formula & symmetry & case & theory & remark & result \\
\hline
reaction in which Br2 in water oxidizes the zinc–selenium bond of the ZnSe model cluster Zn(OH)(H2O)2-SeH & - & 3 further explicit waters, etchant at 1 mol/L, an alternative to the lowest path found, multistep oxidation & ωB97M-V/C-PCM//B3LYP-D4 & this method missed its lab check; rough, as a constrained structure stands in for a saddle; the vibrations don't confirm a saddle; the metal has fewer neighbors than in many solids, so may react far more easily than its film; the metal may hold too few waters; ωB97M-V's barriers on metals are below measured ones & Gibbs free energy barrier at 25 °C (largest rise from the reactants or any preceding minimum) 12.5 kJ mol⁻¹ \\
Si2N2O (amorphous, surface groups per nm²: 1.7 NH2, 3.4 OH, 3.4 NH) & - & etch step (*N)(*O)2Si(NH2) + HF(g) + HF(g) → (*N)(*O)SiF(NH2) + *OH + HF(g) (HF breaking the Si-O back bond, with a second HF as the proton's relay), at the Si that starts bonded to O at 1.63, O at 1.64, N at 1.71 and N at 1.72 Å, whose 1.63 Å bond breaks, 1.18 nm² cell & r²SCAN+rVV10 & one patch of a glass that a learned potential made; one site of one small amorphous model; the surface is metastable, as it has a lower form & zero-point contribution to the activation barrier measured from the adsorbed reactant 0.05 eV; change in zero-point energy from the separated reactants to the transition state 0.21 eV; ZPE correction to the coadsorption energy of both molecules before reaction 0.16 eV \\
amorphous InZnO_x (In/Zn = 2/1) & - & In atom (bonded to 5 O at 2.05 to 2.25 Å), defect-free, quenched sample 6 & LAK on r²SCAN geometries & such values missed their lab check, which had only other elements; a learned potential made the glass & ¹¹⁵In nuclear quadrupole coupling constant (C_Q) -197 MHz \\
ordered Ga0.25Al0.75P & P-43m, No. 215 & Si_Al defect, an ordered alloy & r2SCAN meta-GGA & - & silicon Bader net charge at a total defect charge of +1 2.04 e \\
Rh & Fm-3m, No. 225 & in shear on (001) along [110], other stresses relaxed & RPBE & not checked against measurements; in r2SCAN an instability sets in before the peak & engineering shear strain at peak shear stress 18.6 % \\
aqueous Si(OH)2F-OSiH3 + HF2⁻ reaction (Si–O cleavage, SiO2 cluster model) & - & 1 further explicit water, etchant at 1 mol/L, associative path & r²SCAN-D4/SMD//B3LYP-D4 & this method missed its lab check; with so few waters the barrier may be far off & Gibbs free energy barrier at 25 °C (largest rise from the reactants or any preceding minimum) 29.6 kJ mol⁻¹; decadic logarithm of the Eyring–Polanyi rate per bond in s⁻¹ at 25 °C with etchant at 1 mol dm⁻³ 7.6 \\
Ru(0001) covered by a quarter monolayer of hcp-hollow O in a (2×2) structure & - & band of the antisymmetric C-H stretch of CH3 bonded to N (the lower in wavenumber of 2 such; 2 modes per cell) at the reacting site after the step SiMe3(NMe2) → SiMe3* + NMe2*, 1.0 nm² cell & rev-vdW-DF2 & not checked against measurements; the product may have lower forms & infrared band strength per cell for out-of-plane polarisation 1.1 km/mol \\
alpha-Al2O3 & R-3c & Ga on Al's site next to N on O's site, charge +2, spin 1/2, about C1 symmetry, nucleus: N with 1 O at 1.44 Å and 3 Al at 1.96 to 2.10 Å, part of the defect and with the most spin & DD-PBE0 on HSE06 geometries & - & ¹⁴N Fermi contact hyperfine constant 34.2 MHz; ¹⁴N anisotropic hyperfine constant b (A∥ = a + 2b) 40.5 MHz; ¹⁴N nuclear quadrupole coupling constant -7.76 MHz; net unpaired spin inside the atomic Voronoi polyhedron 0.753 electrons \\
bilayer of GaSe-type Ga2SSe (Se-Ga-Ga-S from the bottom) on PtSe2 in AbC AccA stacking & - & sites lettered from the bottom, anions in capitals, strained to a common lattice & optB86b-vdW & not checked against measurements; sensitive to the choice of valence shells & interlayer distance between facing atomic planes 3.077 Å \\
one N atom on freestanding graphene perforated by a six-carbon, single-hexagon pore & - & - & rev-vdW-DF2 on r²SCAN+rVV10 geometries & barely checked against measurements & E_b (most stable site, vs. free atom, positive when bound) 7.55 eV; adsorption energy referenced to ½ N2, at the deepest site -2.43 eV; deepest-site energy referenced to an adatom on the defect-free sheet -6.76 eV \\
(NH2 + H)/AlN(10-10) (one Al-NH2 bond per top Al, one N-H bond per top N) & - & C atom (in C2H8AlN2; bonded to 2 H, C and Al) of the adsorbed product of the step N-AlEt2* + N2H4 → N-AlEt(NHNH2)* + C2H6 (earlier: AlEt3 monomer binds at N-H and loses Et as C2H6), coverage 1.08 per nm² & PBEsol ΔSCF on r²SCAN+rVV10 geometries & not checked against measurements; the product may have lower forms & C 1s binding energy minus that of C with bonds to 2 H, C and Al in triethylaluminium vapour -1.59 eV \\
amorphous In-Ga oxide (In:Ga = 1:1) & - & O atom (neighbours Ga at 1.85 Å (which has 4 O), In at 2.10 Å (5 O), In at 2.18 Å (6 O); 3.98 Å from the defect) at an O vacancy (charge +2; the missing O was bonded to 3 Ga; nearest metals Ga at 2.0 Å, Ga at 2.2 Å, Ga at 2.3 Å, Ga at 3.2 Å and In at 3.5 Å), 1 eV broadening, energy scale calibrated to ZnO's measured peak & r²SCAN with half a core hole & such values missed their lab check; a learned potential made the glass & O K-edge NEXAFS peak position (5th of 5) 544.0 eV \\
Pt(cod)(a) + O(a) → Pt(a) + cyclo[CH(O)CH2CH2CHCHCH2CH2CH](a) on the Pt(111) facet & - & cod: 1,5-cyclooctadiene & harmonic transition-state theory on optB88-vdW//rev-vdW-DF2 & the same calculation in rev-vdW-DF2 missed its lab check on barriers; the saddle is only one stage's, and another may be higher; DFT didn't follow the whole path & log10 of the forward rate constant in s⁻¹ at 200 °C, per site at unit coverages -14.8; log10 of the forward rate constant in s⁻¹ at 300 °C, per site at unit coverages -10.2; log10 of the forward rate constant in s⁻¹ at 400 °C, per site at unit coverages -6.9; log10 of the reverse rate constant in s⁻¹ at 300 °C, per site at unit coverages 3.0 \\
hydrogen-passivated Si(100)-2×1 surface with one hydrogen atom on each dimer atom & - & etch step (*Si)2(*SiH)SiH + H(g) → (*Si)(*SiH)SiH2 + *Si• (H• breaking the Si-Si back bond; biaxially strained by -2%), 1.14 nm² cell & r²SCAN+rVV10 & this method missed its lab check on barriers; for an etchant aimed at that atom, though a free one may go elsewhere; no saddle was found; semilocal DFT tends to lower or remove radicals' barriers & barrier height above the first point on the reaction path 0.00 eV \\
amorphous HfO2 with 6.7 F per nm², with adsorbed MoCl5 & - & coverage 0.84 per nm², intact & HSE06-D3//r²SCAN+rVV10 & not checked against measurements; partly dissociated, with a bond stretched by over 18%; one small patch, and a learned potential made the glass; the surface is metastable, as it has a lower form; a bond of the surface opens & adsorption energy E_ads (negative = exothermic) -2.01 eV \\
shorted capacitor of tetragonal (P42/nmc) ZrO2 (100) between O-ended RuO2(100) electrodes & - & 8 cation planes thick, clamped to the polar phase's lattice, pseudocubic indices, fourfold axis in the plane along the polar phase's long axis, rutile RuO2 strained to fit the film, single domain & RPBE on r²SCAN+rVV10 geometries & the same calculation in HSE06 missed its lab check; an electrode reconstructed; an interface reacted; sensitive to spin & Schottky barrier for electrons, averaged over the two electrodes 2.34 eV; E_F − E_VBM (mean of both interfaces) 1.76 eV \\
ordered GeSe0.75S0.25 & P-1, No. 2 & Ir_Ge defect, an ordered alloy, on the 2i site with 1 S + 2 Se neighbours at a mean 2.53 Å & HSE06 hybrid DFT & - & shortest Ir–Ge bond length, q = -2 2.44 Å; distance of the Ir atom from the lattice site, charge -2 0.88 Å; shortest Ir–Ge bond length, q = -3 2.40 Å; distance of the Ir atom from the lattice site, charge -3 0.86 Å \\
amorphous In-Zn oxide (In:Zn = 1:2) & - & O atom (bonded to 1 In and 3 Zn at 1.99 to 2.23 Å), defect-free, quenched sample 6 & r²SCAN with semicore states & such values missed their lab check; a learned potential made the glass & NQCC C_Q for ¹⁷O 4.30 MHz \\
single Rh adatom at a type-A step edge (square microfacet) of Ni(111) & - & - & transition-state theory on RPBE & the same calculation in r2SCAN+rVV10 missed its lab check on barriers; only a scale, as the barrier is under 3 kT & single-path rate of terrace migration by hopping at 25 °C 4.3e+11 s⁻¹; single-path rate of terrace migration by hopping at 100 °C 5.8e+11 s⁻¹; single-path rate of terrace migration by hopping at 250 °C 8.1e+11 s⁻¹; single-path rate of terrace migration by hopping at 400 °C 9.8e+11 s⁻¹ \\
HfF4(-111) surface & - & reaction Hf(acac)2* + 2 F* → Hf vacancy + HfF2(acac)2(g) at a top Hf atom (originally bonded to 6 F), 1.78 nm² cell & r²SCAN+rVV10 & not checked against measurements & energy change on desorption of the etch product 3.72 eV \\
brookite TiO2 with 1 Ce for Ti in 16 formula units & - & stress-free, space group P1 & HSE06 on r²SCAN+rVV10 geometries & not checked against measurements; the brookite cell's phonons weren't tested & calculated band-gap energy 3.86 eV \\
Ir(111) with no preadsorbed species & - & band of the skeletal bend at N bonded to two C and two Ir (mixed with the rock of CH3 bonded to N; the highest in wavenumber of 3 such; one mode per cell) at the reacting site after the step Hf(NMe2)4 → Hf(NMe2)3* + NMe2*, 1.0 nm² cell & rev-vdW-DF2 & not checked against measurements; the product may have lower forms & infrared band strength per cell for out-of-plane polarisation 0.1 km/mol \\
inward hopping of O at the Si termination of ZrSi2(021) & - & axes c < a < b, the most weakly bound atom of an adsorbed layer of 9.8 O atoms/nm² (6 per cell), with the others left on the surface, from its most stable site up to 2.58 Å deep to that 2.58 to 5.16 Å deep & rev-vdW-DF2 + harmonic transition-state theory & not checked against measurements; metastable, as a structure with a displaced host atom lies lower & log₁₀ rate constant (s⁻¹) at 200 °C -13.4; log₁₀ rate constant (s⁻¹) at 300 °C -8.8; log₁₀ rate constant (s⁻¹) at 400 °C -5.6 \\
bulk GaSb (F-43m) in which S substitutes for 6.25% of the Sb (N_S = 1.1×10²¹ cm⁻³) & - & periodic array of neutral dopants, at the undoped r2SCAN+rVV10 lattice, no spin-orbit coupling & HSE06 on r²SCAN geometries & not checked against measurements & free-electron count per dopant 1; calculated E_C − E_V of the undoped host 0.838 eV \\